DFT results

[SCAN+rVV10] Hf2 In1 N2 (space group P2/m): DOS near EF (about ±0.4 eV) = 0.262 states/eV per atom
[PET-MAD-S 1.6 (machine-learned potential)] Cl4 Cs1 K1 Pd1 (space group Pmmm): bulk modulus = 14 GPa
[HSE06] Cu1 Fe1 P1 (space group P4/nmm): formation enthalpy = 0.07 eV/atom
[PBEsol] anatase-type SnO2 (space group I41/amd) (remark: doubtful: two programs disagree under PBEsol): phonon thermal conductivity along the c-axis at 300 K = 14.08 W/m·K, mean phonon thermal conductivity κph at 300 K, excluding phonon-isotope scattering = 19.56 W/m·K [experimental value: SnO2 (tetragonal, P42/mnm): thermal conductivity = 51.4 W/(m K) (single crystal, along c, 298 K, laser flash)]
[MS2] Al2 Cu1 Zr1 (space group Cmcm) (remark: doubtful: it includes the strain energy of another functional's geometry): formation enthalpy = -0.43 eV/atom
[r²SCAN-L] Al2 Ba1 Cu2 Mg1 (space group P-3m1): V/N = 21.4 Å^3/atom
[PET-OMat-S (machine-learned potential)] FeAsTe (space group P21/c), -1% uniaxial strain along [010]: E_strain = 1.257 meV per atom, uniaxial stress (tension positive) = -2.209 GPa
[r2SCAN] F6 Sc1 Y1 (space group Fm-3m): V/N = 18.4 Å^3/atom
[DD-r²SCANH] alpha-HgS, +3% biaxial (0001) strain at constant perpendicular cell length: calculated band gap Eg = 2.70 eV [experimental value: unstrained HgS (cinnabar (alpha), P3121): band gap = 2.1 eV (direct)]
[HSE06] Ba1 Ge4 Ni2 Ru2 Sr1 (space group C222): formation enthalpy = -0.53 eV/atom
[PBEsol] Mo1 N2 Ti1 (space group Amm2), in the WMoN2 lattice (remark: doubtful): EPC constant λ = 0.115, electron mean free path (EMFP) at 300 K = 13.59 nm
[r²SCAN+D3(BJ)-ATM] Ag4 Br1 Cl3 (space group I-42m): calculated band gap Eg = 1.60 eV